First-principles data

Compound; Case; Theory; Remark; Hill bulk modulus [GPa]; Hill shear modulus [GPa]
monoclinic P21/c phase of HfO2 with 12.5% substitutional P on the cation sublattice, compensated by vacancies on 3.12% of the same sublattice; σ = 0, single SQS configuration, Hf27P4O64; r2SCAN+rVV10; not checked against measurements; 181; 77